DFT results

Crystal & Space group & Theory & Result \\
\hline
LaNiRuSn2 & I-4m2, #119 & HSE12s & V/N 21.3 Å^3/atom \\
ScTiCo4Al2 & P4/mmm, #123 & r2SCAN & net magnetization 0.13 μ_B/atom \\
HfIr2 & Cmmm, #65 & vdW-DF-C09 & density of electronic states g(E) within roughly 0.2 eV on either side of the Fermi level 0.602 states/eV per atom \\
Nb6CN5 & P-6m2, #187 & PBEsol & lowest optical phonon frequency at Γ (imaginary shown as negative) 93.31 1/cm; e-ph resistivity at room temperature (I ∥ ab) 17.66 μΩ-cm; ρc (phonon-limited, 300 K) 57.60 μΩ-cm; λe-ph 0.187; mean free path le of conduction electrons at room temperature 11.32 nm \\